Calculated properties

| formula | case | method | remark | EA [eV] |
|---|---|---|---|---|
| SnTe | ultrathin sheet | DFT-LDA | - | 3.6 |
| MoS$_{4}$W | ultrathin sheet | DFT (PBE) | - | 5.7 |
| Sb2Te3 | sheet | r2SCAN meta-GGA | - | 4.2 |
| Se$_{2}$W | ultrathin sheet | r2SCAN meta-GGA | - | 3.7 |
| GaSe | ultrathin sheet, +1.5% uniaxial strain along the shortest lattice vector | DFT-LDA | - | 4.0 |
| Ge4NF4Cl | sheet | DFT (PBE) | doubtful | 1.9 |
| Mo$_{2}$O$_{8}$Zr | ultrathin sheet, ΔL/L$_{0}$ = +3.2% along the in-plane direction orthogonal to a shortest lattice vector, other dimensions clamped | DFT (PBEsol) | - | 5.5 |
| HfPtSSe$_{3}$ | ultrathin sheet | DFT-LDA | doubtful | 5.1 |
| SnZnSSe | sheet | PW91 | doubtful | 4.7 |
| Bi$_{2}$GeSTe$_{3}$ | ultrathin sheet | r2SCAN meta-GGA | doubtful | 4.8 |
| Ti2S3Se | sheet | r2SCAN meta-GGA | - | 5.7 |
| GeI$_{2}$ | ultrathin sheet | DFT (PBE) | - | 3.9 |
| Sn3S2Se4 | sheet, -0.8% biaxial strain in its plane | optB88-vdW | doubtful | 5.4 |
| Cl$_{2}$Co | ultrathin sheet | DFT (PBE) | - | 5.9 |
| MoSTe | ultrathin sheet, in-plane ε$_{xx}$ = ε$_{yy}$ = +1.5% | DFT (PBE) | doubtful | 3.6 |
| MoSSe | sheet | HSE06 hybrid DFT | doubtful | 4.2 |